First-principles data

Task: estimate the r2SCAN result for the Sc-B pair (Sc(Al)–B(Al)) in wurtzite aluminum nitride [#186] (charge +1, Cs symmetry, local vibrational mode: the highest of 2, mainly a stretch of N-B).
Answer: proportion of the vibrational mode's kinetic energy localised on the boron of the defect 0.62, fraction of the mode's kinetic energy on one N atom 1.48 Å from the defect B atom 0.27, fractional contribution to the mode's kinetic energy from the larger contributor of 2 nitrogen atoms 1.53 Å from the defect's boron 0.02, fraction of the mode's kinetic energy on an N atom 1.53 Å from the defect's B (smaller fraction of 2 such atoms) 0.02 and angle between the c axis and the displacement of the defect B atom 14 °

Q: What does HSE06 on r2SCAN geometries give for a Zn atom (bonded to 3 O; to 4 O without the defect; 2.38 Å from the defect) at an O vacancy holding one H (charge +1; as H on metal; the missing O was bonded to 2 In and 1 Zn; nearest metals In at 2.1 Å, Zn at 2.5 Å, Zn at 2.6 Å, In at 2.7 Å and Zn at 3.2 Å) in amorphous multicomponent oxide with In, Ga and Zn cations in a mole ratio of 2:1:2 (remark: such values missed their lab check; a learned potential made the glass)?
A: The C_Q(⁶⁷Zn) is 55.1 MHz.

Task: estimate the ωB97X-D3(BJ) result for the reactant complex (RC) for the ligand-exchange reaction SiH₃N(CH₃)₂ + BBr₃ → SiH₂BrN(CH₃)₂ + BHBr₂ in the gas phase (calculated as a singlet).
Answer: separation of the boron and hydrogen atoms between which the reaction forms a bond 3.06 Å and Mayer bond order of the new B–H bond made by the reaction 0.00

Task: estimate the HSE06 result for Sn on Ga's site with added H near the interface of amorphous Al2O3 on β-Ga2O3(-201) (distance into β-Ga₂O₃ from interface 1: 0.5 Å) (remark: one site in one model; not checked against measurements).
Answer: binding energy Eb referenced to an isolated H atom, positive for a bound state, with the defect charge unchanged at +1 1.16 eV, binding energy (positive if bound) relative to a free H atom (Fermi level at the VBM of β-Ga2O3) 5.40 eV and binding energy (positive if bound) relative to a free H atom (Fermi level at mid-gap of β-Ga2O3) 3.30 eV

Q: What does HSE06 give for interstitial N in monoclinic ZrO2 [P21/c] (net spin 0 μB at charge -1 and 1 μB at charge -2) (remark: a lower electronic state was found; one charge is never the lowest (negative U); one vibration describes it poorly; from an extrapolated curve; such barriers missed their lab check, and real ones can be far lower)?
A: The classical barrier to electron trapping by the defect in charge state -1, from configuration-coordinate curves is 0.87 eV and the Marcus activation energy for electron capture by the defect in charge state -1 is 0.46 eV.

Q: What does r2SCAN on r2SCAN+rVV10 geometries give for a surface Ti atom (bonded to 6 O; 1.4 Å below the adsorbate-free surface's top heavy atom) beside intact adsorbed HfCl4 on hydroxylated anatase TiO₂(001) slab with 4.7 terminally bound OH per nm² of surface (surface coverage 0.78 nm⁻²) (remark: the real surface's full reconstruction is left out)?
A: The ground-state partial charge on Ti from Bader analysis is 2.31 e and the Bader charge of Ti with the core hole (hole charge included) is 2.12 e.

Task: estimate the PBEsol on HSE06 geometries result for Mg replacing Si in 3C-silicon carbide [#216] (3C polytype, charge -1, spin 1/2, about C3v symmetry, nucleus: Si with 4 C at 1.82 to 1.90 Å, 3.78 Å from the atom with the most spin, mean of 6 alike) (remark: the isotropic part lacks core polarization).
Answer: ²⁹Si a_iso 2.51 MHz and silicon-29 dipolar hyperfine coupling constant (A∥ − A_iso)/2 -0.16 MHz

Q: What does ωB97X-D3(BJ) give for gaseous MoCl4(thf)2⁻ (quartet, anion of: tetrachlorobis(tetrahydrofuran)molybdenum)?
A: The centre-to-ligand Mo–Cl distance is 2.434 Å, the centre-to-ligand Mo–O distance is 2.143 Å, the minimum bond angle θ(Cl–Mo–Cl) is 90 °, the maximum Cl–Mo–Cl valence angle is 179 °, the minimum Cl-Mo-O angle is 89 ° and the widest angle at molybdenum between Mo–Cl and Mo–O bonds is 91 °.